Simulation summary

formula & system & theory & remark & min. lattice const. [angstrom] & median of the lattice constants a, b and c [angstrom] & longest lattice parameter [angstrom] & cell volume divided by the number of formula units [Å3] & largest deviation of an atom from its ideal position [angstrom] \\
\hline
4H-structured BiScO$_3$ & stress-free, space group P31c & r2SCAN+rVV10 & not checked against measurements; the 4H hexagonal cell's phonons weren't tested & 5.735 & 5.735 & 10.173 & 72.44 & 1.40 \\
baddeleyite-type TiO2 with 3 Hf for Ti in 8 formula units & one quasi-random cell, stress-free, space group P1 & r2SCAN+rVV10 & not checked against measurements; the baddeleyite-type cell's phonons weren't tested & 4.918 & 4.981 & 5.144 & 31.07 & 0.14 \\
anatase cell of 8 TiO$_2$ units with yttrium replacing 1 of the titanium atoms and 1 Li in the interstices & lowest arrangement found, stress-free, space group P1 & r2SCAN+rVV10 & not checked against measurements & 3.791 & 3.873 & 9.968 & 36.59 & 0.66 \\
zinc-doped TiO$_2$ anatase (1 Zn in place of titanium and 1 vacant oxygen site in 12 formula units) & lowest arrangement found, stress-free, space group Cm & r2SCAN+rVV10 & not checked against measurements & 3.726 & 3.805 & 9.807 & 34.76 & 0.92 \\
aluminum-doped TiO$_2$ anatase (2 Al in place of titanium and 1 vacant oxygen site in 12 formula units) & one quasi-random cell, stress-free, space group P1 & r2SCAN+rVV10 & not checked against measurements & 3.709 & 3.825 & 9.592 & 34.01 & 1.03 \\